We ran r2SCAN+rVV10 on InPO$_{3}$ (P$\bar{4}$2$_{1}$c, no. 114) and found that its m$_{n}$* parallel to the (001) plane is 0.90 m₀ and its effective electron mass in the c direction is 0.53 m₀.
We ran r²SCAN on the 99Ru Mössbauer spectrum of TiNb3Ru4 (P4/mmm) and found that its site-averaged isomer shift δ$_{IS}$ (rel. to Ru metal) is 0.04 mm/s.
We ran r²SCAN on Mg$_{2}$Ni$_{5}$B$_{2}$As (P4/mbm, no. 127) and found that its E$_{form}$ is -0.31 eV/atom.
We ran r2SCAN+rVV10 on In$_{2}$CrSe$_{4}$ (Imma, no. 74) and found that its stiffness coefficient c$_{11}$ is 83.0 GPa, its stiffness coefficient c$_{12}$ is 42.4 GPa, its stiffness coefficient c$_{13}$ is 52.5 GPa, its stiffness coefficient c$_{22}$ is 100 GPa, its stiffness coefficient c$_{23}$ is 61.8 GPa and its stiffness coefficient c$_{33}$ is 69.1 GPa.
We ran r²SCAN on CaMg3Ga (P21/m) and found that its modulus of rigidity is 26.0 GPa, its Young's modulus is 63.6 GPa, its Poisson ratio is 0.22, its calculated density is 2.46 g cm⁻³, its B is 37.8 GPa and its universal anisotropy index A^U is 0.55.
We ran r²SCAN on ordered Ni$_{2}$Sb$_{0.5}$As$_{0.5}$ (Imma, no. 74) and found that its unscreened Drude plasma energy is 3.84 eV, its minimum unscreened ħω_p over polarizations is 3.00 eV, its lowest plasmon excitation energy is 19.31 eV, its plasmonic quality factor −ε$_{1}$/ε$_{2}$ at 633 nm is 0.21, its solar absorptance of an opaque sample is 41 % and its T$_{lum}$ (film thickness 10 nm) is 26 %.
When BiCrO3 (Pnma) is calculated with r2SCAN+U shifted to the HSE06 gap, the index of refraction along a at a wavelength of 589 nm is 2.63, the refractive index n$_{b}$ at 589 nm is 2.65 and the refractive index n in the crystallographic c direction at λ = 589 nm is 2.66.
When NaTl-type LiCd is calculated with r²SCAN (remark: metallic, and in good metals electrons carry most of the heat), the Pugh's ratio B/G is 2.21, the v$_{l}$ is 3.44 km/s, the transverse sound velocity is 1.83 km/s, the average sound velocity is 2.05 km/s, the Debye temperature (Θ$_{D}$) is 230 K and the glass limit of κ$_{lat}$ is 0.56 W/m·K.
We ran r²SCAN on La$_{2}$IrAl$_{3}$ (R$\bar{3}$m, no. 166) and found that its first-neighbor distance r(Ir–Al) is 2.80 Å and its first-neighbor distance r(La–Al) is 3.26 Å.
When MnInO3 (P63cm) is calculated with r2SCAN+U, the stiffness coefficient c$_{11}$ is 244 GPa, the stiffness coefficient c$_{12}$ is 157 GPa, the stiffness coefficient c$_{13}$ is 136 GPa, the stiffness coefficient c$_{33}$ is 321 GPa and the stiffness coefficient c$_{44}$ is 98.7 GPa.
We ran r²SCAN on Y$_{9}$Al$_{3}$N$_{2}$ (P$\bar{3}$m1, no. 164) and found that its modulus of rigidity is 48.7 GPa, its Young's modulus is 119 GPa, its Poisson ratio is 0.22, its calculated density is 4.57 g cm⁻³, its B is 70.9 GPa and its universal anisotropy index A^U is 0.11.
We ran r²SCAN on Ti2TaBi (P4/mmm) and found that its electric field gradient V$_{zz}$ at Ti is -2.02 ×10²¹ V/m², its Ti quadrupolar asymmetry parameter η$_{Q}$ is 0.00, its Ti quadrupolar coupling constant C$_{Q}$ (absolute value) is 12.1 MHz, its highest zero-field quadrupole resonance frequency of the Ti nuclei is 2.59 MHz, its electric field gradient V$_{zz}$ at Ta is 31.4 ×10²¹ V/m² and its Ta quadrupolar asymmetry parameter η$_{Q}$ is 0.00.
We ran r²SCAN on AuSbAs (P2$_{1}$3, no. 198) and found that its interband ε$_{2}$ at 3 eV is 22 and its interband ε$_{2}$ at 5 eV is 5.9.
When ordered ScSe$_{0.75}$S$_{0.25}$ (Cmmm, no. 65) is calculated with r²SCAN, the average Bader charge of Sc is 1.59 e, the average Bader charge of Se is -1.51 e and the average Bader charge of S is -1.83 e.
We ran r²SCAN on RuPd$_{2}$In$_{3}$ (P4/mmm, no. 123) and found that its volume per atom is 17.1 Å^3/atom.
When Mn5Ga2B2 (Cmce) is calculated with r²SCAN, the B quadrupolar coupling constant C$_{Q}$ (absolute value) is 0.114 MHz and the highest zero-field quadrupole resonance frequency of the B nuclei is 0.060 MHz.
We ran r²SCAN on La3Ru2Si4 (C2/m) and found that its modulus of rigidity is 43.7 GPa, its Young's modulus is 114 GPa, its Poisson ratio is 0.30, its calculated density is 6.31 g cm⁻³, its B is 95.4 GPa and its universal anisotropy index A^U is 0.76.
When ordered CaMg$_{0.5}$Zn$_{0.5}$ (P4/mmm, no. 123) is calculated with r²SCAN, the electric field gradient V$_{zz}$ at Ca is 0.06 ×10²¹ V/m², the Ca quadrupolar asymmetry parameter η$_{Q}$ is 0.00, the Ca quadrupolar coupling constant C$_{Q}$ (absolute value) is 0.063 MHz, the highest zero-field quadrupole resonance frequency of the Ca nuclei is 0.013 MHz, the electric field gradient V$_{zz}$ at Mg is -0.22 ×10²¹ V/m² and the Mg quadrupolar asymmetry parameter η$_{Q}$ is 0.00.
We ran r²SCAN on Sc$_{2}$RuGe (P4/mmm, no. 123) and found that its average Bader charge of Sc is 1.49 e, its average Bader charge of Ru is -1.60 e and its average Bader charge of Ge is -1.38 e.
When Pt (Fm-3m) is calculated with r²SCAN, the DOS at the Fermi level is 1.92 per eV per atom.
We ran r2SCAN+rVV10 on Cs$_{2}$TiSe$_{2}$S (P$\bar{1}$, no. 2) and found that its energy spacing of the two uppermost valence bands is 0.03 eV.
When Ce$_{3}$NpO$_{8}$ (R$\bar{3}$m, no. 166) is calculated with r2SCAN+U, the first-neighbor distance r(Np–O) is 2.34 Å and the first-neighbor distance r(Ce–O) is 2.35 Å.
When C32H24Cl2Cu2N4O6 (P-1) is calculated with HSE06, the theoretical smallest valence-to-conduction band separation at the same k-point is 3.62 eV.
When K$_{2}$S$_{2}$O$_{7}$ (C2/c, no. 15) is calculated with r²SCAN, the non-SOC r2SCAN band gap is 6.28 eV.